Within DFT-HSE06, a (11-20) slab of hexagonal Cl3CsV (P6_3/mmc) (film 14.4 angstroms in thickness) (remark: not the ground state) is found to have a net moment of 0.6 μB/atom.
C2TaZr (P4/nmm) was studied in MS1, where its density of states within about 0.2 eV of the Fermi level equals 0.232 states/eV per atom.
CuSiO3 (Pmma) was studied in PBEsol+SOC (remark: not the ground state), where its net moment equals 0.2 μB/atom.
The Ru_Sn defect in stannite Cu2HgSe4Sn (substituted fraction x = 1/5) was studied in MN15 (remark: doubtful), where its calculated widest gap near the Fermi level equals 1.511 eV and its calculated gap between filled and empty levels equals 1.511 eV. In experiments on undoped Cu2HgSe4Sn (stannite, I-42m), the band gap is 0.17 eV (300 K, direct).